Computed values

At the HSE06 on r²SCAN geometries level, an O atom (bonded to 2 Ga and 1 Zn at 1.86 to 1.96 Å) (the higher in coupling of 2 such) in amorphous gallium zinc oxide with an atomic Ga:Zn ratio of 1:2 (quenched, defect-free, sample ID 5) (remark: such values missed their lab check; a learned potential made the glass; the sign means little, as η is near 1) shows an oxygen-17 quadrupolar coupling C_Q of 5.44 MHz.
According to LAK on r²SCAN geometries, an O atom (bonded to 3 Ga; 3.09 Å from the defect) at an O vacancy holding one H (charge +1; as H on metal; the missing O was bonded to 3 Ga; nearest metals Ga at 1.8 Å, Ga at 1.9 Å, Ga at 2.9 Å, Ga at 3.5 Å and Zn at 3.5 Å) in amorphous gallium zinc oxide with an atomic Ga:Zn ratio of 2:1 (remark: such values missed their lab check; a learned potential made the glass) has an oxygen-17 quadrupolar coupling C_Q of 5.07 MHz.
According to HSE06 on r²SCAN geometries, an O atom (bonded to 1 In and 2 Ga at 1.82 to 2.08 Å) in amorphous indium gallium oxide with an atomic In:Ga ratio of 1:2 (quenched, defect-free, sample ID 3) (remark: such values missed their lab check; a learned potential made the glass) has an oxygen-17 quadrupolar coupling C_Q of 4.56 MHz.
At the r²SCAN level, an O atom (bonded to 2 In and 1 Ga at 1.86 to 2.16 Å) in amorphous indium gallium oxide with an atomic In:Ga ratio of 3:1 (quenched, defect-free, sample ID 7) (remark: such values missed their lab check; a learned potential made the glass) shows an oxygen-17 quadrupolar coupling C_Q of 4.54 MHz and a η_Q of 0.78.
According to r²SCAN, an O atom (bonded to 1 In and 2 Ga; 3.86 Å from the defect) at interstitial H (charge -1; as H on metal; nearest metals In at 1.8 Å, In at 2.0 Å, Ga at 2.8 Å, Ga at 2.8 Å and In at 3.2 Å) in amorphous In-Ga oxide (In:Ga = 1:5) (remark: such values missed their lab check; a learned potential made the glass; usually not the lowest form at this charge; includes a lasting rearrangement of the glass) has an oxygen-17 quadrupolar coupling C_Q of 6.56 MHz and a η_Q of 0.12.
At the HSE06 on r²SCAN geometries level, an O atom (bonded to 3 In; 3.48 Å from the defect) at an O vacancy holding one H (charge -1; as H on metal; the missing O was bonded to 1 In, 1 Ga and 1 Zn; nearest metals Ga at 1.5 Å, In at 1.9 Å, Zn at 2.4 Å, Ga at 3.4 Å and Ga at 3.6 Å) in non-crystalline In–Ga–Zn oxide with [In]:[Ga]:[Zn] = 2:1:1 (remark: such values missed their lab check; a learned potential made the glass; it may ionize in a larger cell; metals trap two of the electrons, and in HSE06 such forms are almost never as stable as charge +1) shows an oxygen-17 quadrupolar coupling C_Q of 3.90 MHz.
According to LAK on r²SCAN geometries, an O atom (bonded to 1 Ga and 2 Zn; 3.72 Å from the defect) at interstitial H (charge -1; as H on metal; nearest metals Ga at 1.5 Å, Zn at 2.1 Å, Ga at 2.7 Å, Zn at 2.9 Å and Ga at 3.1 Å) in amorphous gallium zinc oxide with an atomic Ga:Zn ratio of 1:1 (remark: such values missed their lab check; a learned potential made the glass; usually not the lowest form at this charge) has an oxygen-17 quadrupolar coupling C_Q of 4.57 MHz.
According to r²SCAN, an O atom (bonded to 1 In and 3 Zn; 3.69 Å from the defect) at interstitial H (charge -1; as a hydroxyl; nearest metals Zn at 2.7 Å, In at 2.7 Å, Zn at 2.8 Å, Zn at 3.1 Å and Zn at 3.1 Å) in amorphous indium zinc oxide with an atomic In:Zn ratio of 1:2 (remark: such values missed their lab check; a learned potential made the glass; it may ionize in a larger cell; metals trap two of the electrons, and in HSE06 such forms are almost never as stable as charge +1; includes a lasting rearrangement of the glass) has an oxygen-17 quadrupolar coupling C_Q of 2.63 MHz and a η_Q of 0.75.
At the r²SCAN level, an O atom (bonded to 1 Ga and 2 Zn at 1.79 to 1.94 Å) in non-crystalline In–Ga–Zn oxide with [In]:[Ga]:[Zn] = 2:1:3 (quenched, defect-free, sample ID 4) (remark: such values missed their lab check; a learned potential made the glass) shows an oxygen-17 quadrupolar coupling C_Q of 4.57 MHz and a η_Q of 0.44.
According to HSE06 on r²SCAN geometries, an O atom (bonded to 2 Ga and 1 Zn at 1.79 to 2.20 Å) in amorphous gallium zinc oxide with an atomic Ga:Zn ratio of 5:1 (quenched, defect-free, sample ID 3) (remark: such values missed their lab check; a learned potential made the glass) has an oxygen-17 quadrupolar coupling C_Q of -5.33 MHz.
According to HSE06 on r²SCAN geometries, an O atom (bonded to 2 In and 2 Zn at 1.94 to 2.24 Å) (the lower in coupling of 2 such) in amorphous In-Zn oxide (In:Zn = 2:1) (defect-free, quenched sample 7) (remark: such values missed their lab check; a learned potential made the glass) has an oxygen-17 quadrupolar coupling C_Q of -2.49 MHz.
According to HSE06 on r²SCAN geometries, an O atom (bonded to 2 In and 1 Ga; 2.87 Å from the defect) at an O vacancy holding two H (charge 0; as two H on metals; the missing O was bonded to 2 In, 1 Ga and 1 Zn; nearest metals Zn at 1.7 Å, Ga at 2.0 Å, In at 2.8 Å, In at 2.8 Å and In at 3.2 Å) in non-crystalline In–Ga–Zn oxide with [In]:[Ga]:[Zn] = 3:2:1 (remark: such values missed their lab check; a learned potential made the glass; includes a lasting rearrangement of the glass) has an oxygen-17 quadrupolar coupling C_Q of 3.81 MHz.
According to HSE06 on r²SCAN geometries, an O atom (bonded to 4 Zn; 2.98 Å from the defect) at interstitial H (charge +1; as a hydroxyl; nearest metals Zn at 2.3 Å, Zn at 2.4 Å, Zn at 2.5 Å, Zn at 2.6 Å and Zn at 3.1 Å) in amorphous In-Zn oxide (In:Zn = 1:5) (remark: such values missed their lab check; a learned potential made the glass) has an oxygen-17 quadrupolar coupling C_Q of 2.73 MHz.
According to LAK on r²SCAN geometries, an O atom (bonded to 2 In and 2 Ga; 2.76 Å from the defect) at an O vacancy holding one H (charge +1; as H on metal; the missing O was bonded to 2 In and 2 Ga; nearest metals In at 2.1 Å, Ga at 2.2 Å, Ga at 2.4 Å, In at 2.5 Å and Zn at 2.9 Å) in non-crystalline In–Ga–Zn oxide with [In]:[Ga]:[Zn] = 2:3:1 (remark: such values missed their lab check; a learned potential made the glass) has an oxygen-17 quadrupolar coupling C_Q of 2.46 MHz.
At the LAK on r²SCAN geometries level, an O atom (bonded to 2 In and 1 Zn; 1.75 Å from the defect) at interstitial H (charge -1; as a hydroxyl; nearest metals In at 2.6 Å, In at 2.6 Å, In at 2.7 Å, Zn at 2.9 Å and In at 2.9 Å) in amorphous indium zinc oxide with an atomic In:Zn ratio of 5:1 (remark: such values missed their lab check; a learned potential made the glass; it may ionize in a larger cell; metals trap two of the electrons, and in HSE06 such forms are almost never as stable as charge +1; includes a lasting rearrangement of the glass) shows an oxygen-17 quadrupolar coupling C_Q of 2.87 MHz.
According to LAK on r²SCAN geometries, an O atom (bonded to 2 Ga and 2 Zn; to 1 Ga and 2 Zn without the defect; 3.59 Å from the defect) at an O vacancy holding one H (charge -1; as H on metal; the missing O was bonded to 4 Zn; nearest metals Zn at 1.6 Å, Zn at 1.8 Å, Zn at 1.8 Å, Zn at 2.3 Å and Zn at 3.1 Å) in non-crystalline In–Ga–Zn oxide with [In]:[Ga]:[Zn] = 1:3:6 (remark: such values missed their lab check; a learned potential made the glass; metals trap two of the electrons, and in HSE06 such forms are almost never as stable as charge +1) has an oxygen-17 quadrupolar coupling C_Q of -2.39 MHz.